Computed values

compound; space group; theory; formation energy [eV atom⁻¹]
MnTiN2; Pna21; r²SCAN; -1.23
Pd₄SiSb₇; R3, #146; r²SCAN; -0.28
NaPt; P6̄m2, #187; r²SCAN; -0.23
NaYZn₂S₄; P3̄m1, #164; r2SCAN+rVV10; -1.50
Zr₇Tl₂C₆; R3̄m, #166; r²SCAN; -0.84
ZnRhTe; P-3m1; r2SCAN+D4; -0.31
Cs₈H₃S; R3̄m, #166; r²SCAN; -0.40
LiLaPd6B; F-43m; r²SCAN; -0.62